DFT results

reaction cyclo[C(CH3)N(CH3)SiN(CH3)]* → SiN(C(CH3)(NCH3))(CH3)* on Ir(111) by harmonic transition-state theory on r²SCAN+rVV10//rev-vdW-DF2 (remark: the same calculation in rev-vdW-DF2 missed its lab check on barriers) -> log10(k_1/s⁻¹), forward step, T = 200 °C 5.9, log10(k_1/s⁻¹), forward step, T = 300 °C 7.1, log10(k_1/s⁻¹), forward step, T = 400 °C 8.0, log10(k_rev/s⁻¹) at 300 °C 4.7
surface reaction CHCHCHCH_ads → CHCHCHC_ads + H_ads on single-crystal Mo(110) by harmonic transition-state theory on r²SCAN+rVV10//rev-vdW-DF2 (remark: the same calculation in rev-vdW-DF2 missed its lab check on barriers) -> log10(k_1/s⁻¹), forward step, T = 200 °C 8.5, log10(k_1/s⁻¹), forward step, T = 300 °C 9.4, log10(k_1/s⁻¹), forward step, T = 400 °C 10.0, 300 °C reverse rate constant per site at unit coverages, log10(k/s⁻¹) 5.0
surface reaction CHCH2CHC_ads → CCH2CHC_ads + H_ads on single-crystal Ru(0001) by harmonic transition-state theory on r²SCAN+rVV10//rev-vdW-DF2 (remark: the same calculation in rev-vdW-DF2 missed its lab check on barriers) -> log10(k_1/s⁻¹), forward step, T = 200 °C 11.7, log10(k_1/s⁻¹), forward step, T = 300 °C 12.0, log10(k_1/s⁻¹), forward step, T = 400 °C 12.2, 300 °C reverse rate constant per site at unit coverages, log10(k/s⁻¹) 6.9
surface reaction NH2* + O* ⟶ NH* + OH* on the W(110) slab by harmonic transition-state theory on optB88-vdW//rev-vdW-DF2 (remark: the same calculation in rev-vdW-DF2 missed its lab check on barriers) -> log10 of the forward reaction rate per site in s⁻¹ at unit coverages and 200 °C 1.9, log10 of the forward reaction rate per site in s⁻¹ at unit coverages and 300 °C 3.8, log10 of the forward reaction rate per site in s⁻¹ at unit coverages and 400 °C 5.2, 300 °C reverse rate constant per site at unit coverages, log10(k/s⁻¹) 6.3